Calculated properties

| formula | symmetry | system | method | remark | result |
|---|---|---|---|---|---|
| L12 Ni₃Fe | - | (111) surface, 4.0-Å-thick slab | PBEsol | doubtful | D(E) averaged from about 0.2 eV below to about 0.2 eV above E_F 1.126 states/eV per atom; spin polarization around the Fermi energy -74.09 % |
| monoclinic Nb₂V₂CN₃ | Cm, No. 8 | (010) surface, 7.6-Å-thick slab | PBE | - | D(E) averaged from about 0.2 eV below to about 0.2 eV above E_F 0.469 states/eV per atom |
| ZrNbC2 | R-3m | (11-20) surface, 6.4 Å film | PBE | - | D(E) averaged from about 0.2 eV below to about 0.2 eV above E_F 0.430 states/eV per atom |
| W2GeSi3 | Amm2 | (010) surface, 6.9 Å film | PBE | doubtful | D(E) averaged from about 0.2 eV below to about 0.2 eV above E_F 0.649 states/eV per atom |
| hexagonal close-packed Pb | - | (0001) surface, 14.6-Å-thick slab | LDA (VWN) | - | D(E) averaged from about 0.2 eV below to about 0.2 eV above E_F 0.674 states/eV per atom |
| B2 MgY | Pm-3m, No. 221 | (110) surface, 8.1-Å-thick slab | PBEsol | - | D(E) averaged from about 0.2 eV below to about 0.2 eV above E_F 1.260 states/eV per atom |
| rock-salt YSb | Fm-3m, No. 225 | (001) surface, 15.3-Å-thick slab | PBEsol | - | D(E) averaged from about 0.2 eV below to about 0.2 eV above E_F 0.131 states/eV per atom |
| fcc Ti | - | - | PBE | - | D(E) averaged from about 0.2 eV below to about 0.2 eV above E_F 1.734 states/eV per atom; average Fermi velocity 3.355 10⁵ m/s |
| tetragonal FeTe | - | sheet, 2-layer stack | PBE+D2 | - | D(E) averaged from about 0.2 eV below to about 0.2 eV above E_F 0.661 states/eV per atom; spin polarization around the Fermi energy 24.57 %; maximum atom-resolved spin moment 2.208 Bohr magnetons |
| Ni2SiGe | Pmc21 | (010) surface, 5.6 Å film | PBEsol | - | D(E) averaged from about 0.2 eV below to about 0.2 eV above E_F 0.622 states/eV per atom |
| orthorhombic LuYNi₂In | Amm2, No. 38 | (010) surface, 7.7-Å-thick slab | PBE | - | D(E) averaged from about 0.2 eV below to about 0.2 eV above E_F 0.805 states/eV per atom |
| rhombohedral WMoC | R3m, No. 160 | - | optB88-vdW | - | D(E) averaged from about 0.2 eV below to about 0.2 eV above E_F 0.508 states/eV per atom; average Fermi velocity 5.618 10⁵ m/s |
| NbS2 | P63/mmc | - | PBE+D3(BJ) | - | D(E) averaged from about 0.2 eV below to about 0.2 eV above E_F 0.850 states/eV per atom |
| monoclinic ordered Hf₀.₅Ti₀.₅Si | P2₁/m, No. 11 | (010) surface, 5.6-Å-thick slab | revPBE | - | D(E) averaged from about 0.2 eV below to about 0.2 eV above E_F 0.503 states/eV per atom |
| TiN | - | (110) film, about 8 Å thick, with Ta for the outermost Ti | PBE+rVV10L | - | D(E) averaged from about 0.2 eV below to about 0.2 eV above E_F 0.579 states/eV per atom |
| monoclinic Ni₂Au | C2/m, No. 12 | (100) surface, 19.6-Å-thick slab | PBE | - | D(E) averaged from about 0.2 eV below to about 0.2 eV above E_F 1.549 states/eV per atom; spin polarization around the Fermi energy -75.93 %; maximum atom-resolved spin moment 0.738 Bohr magnetons |